Task: estimate the DFT-r2SCAN result for the (10-11) surface of SrMg2Bi2 (space group P-3m1).
Answer: surface energy 0.40 J/m2

Task: estimate the DFT-r2SCAN result for a (010)-oriented surface of MgCd2S3 (space group Cmc21, no. 36).
Answer: surface energy 0.49 J/m2

Q: What does DFT-r2SCAN give for a (111)-oriented surface of VMnB3 (space group Cmcm, no. 63)?
A: The surface energy is 2.59 J/m2.

Task: estimate the DFT-r2SCAN result for a (11-20)-oriented surface of FeCo3Ge (space group R3m, no. 160).
Answer: surface energy 1.93 J/m2

Task: estimate the DFT-PBEsol result for the (100) surface of Sm2FeGe4 (space group Amm2).
Answer: surface energy 1.27 J/m2

Q: What does DFT-r2SCAN give for a (010)-oriented surface of Li5SbO5 (space group C2/m, no. 12)?
A: The surface energy is 0.75 J/m2.

Q: What does DFT-r2SCAN give for the (150) surface of TiMoB (space group Cmcm)?
A: The surface energy is 2.97 J/m2.

Task: estimate the r²SCAN+D4 result for a (203)-oriented surface of P4Se5 (space group Pna21, no. 33) (remark: perhaps lowered by a distortion).
Answer: surface energy 0.11 J/m2

Q: What does DFT-r2SCAN give for a (30-1)-oriented surface of Cr2TiS4 (space group C2/m, no. 12)?
A: The surface energy is 0.74 J/m2.

Q: What does DFT-r2SCAN give for the (311) surface of Ag3ZrTe4 (space group P-43m)?
A: The surface energy is 0.37 J/m2.

Task: estimate the r²SCAN+rVV10 result for a (12-32)-oriented surface of alpha-GeTe (space group R3m, no. 160).
Answer: surface energy 0.46 J/m2

Task: estimate the r²SCAN+rVV10 result for a (001)-oriented surface of SbPO4 (space group P21/m, no. 11).
Answer: surface energy 0.29 J/m2

Q: What does DFT-r2SCAN give for a (110)-oriented surface of CdCr2SeS3 (space group Imm2, no. 44) (remark: may be polar)?
A: The surface energy is 0.79 J/m2.

Task: estimate the DFT-r2SCAN result for a (001)-oriented surface of Zr2CuGe4 (space group Amm2, no. 38).
Answer: surface energy 0.69 J/m2

Q: What does DFT-r2SCAN give for the (20-1) surface of PtAs2 (space group C2/c)?
A: The surface energy is 1.16 J/m2.

Task: estimate the DFT-r2SCAN result for a (10-12)-oriented surface of ThFe4B (space group P6/mmm, no. 191).
Answer: surface energy 2.20 J/m2